[r2SCAN+rVV10] Pm-3m ScPt3(110)/Pnma GdScO3(001) (remark: this method failed a lab check: work of separation): work of separation W_sep = 2.20 J/m2
[r2SCAN+rVV10] Im-3m Ta(110)/Pm-3n V3Sb(110): work of separation W_sep = 4.95 J/m2, closest atomic contact across the interface = 2.32 Å, contact potential across the interface = 1.18 eV
[r2SCAN+rVV10 with HSE06 band edges] I-42d SiO2(110) on I-42d CuGaSe2(101): valence band step from CuGaSe2 to SiO2 = -4.10 eV, conduction band step from CuGaSe2 to SiO2 = 2.36 eV
[r2SCAN+rVV10] Ta5Si3N (P63/mcm): W_adh with MgO(001) (DFT, r²SCAN+rVV10) = 1.14 J/m2, adhesion-to-cohesion ratio for contact with MgO(001) at the r²SCAN-rVV10 level = 0.22
[r2SCAN+rVV10] Fm-3m Pd(111) on Fm-3m Rb2Se(111): closest atomic contact across the interface = 2.63 Å, interfacial dipole = 4.50 eV
[r²SCAN] Al5Ni2Hf (I4/mmm): density = 6.26 g cm⁻³, energy above the convex hull of competing phases = 13 meV/atom, atomisation energy per atom = 4.78 eV per atom, DOS at the Fermi level = 0.28 per eV per atom
[r2SCAN+rVV10] P63/mmc Ti2AlN(0001)/P63/mmc Ti2AlC(0001): work of separation W_sep = 4.92 J/m2, closest atomic contact across the interface = 2.85 Å, contact potential across the interface = -0.811 eV
[r²SCAN] a-HfO2–Ti3Ir interface (remark: a learned potential made the glass): work function of the separated electrode = 3.53 eV, W_sep (unrelaxed) = 3.64 J/m2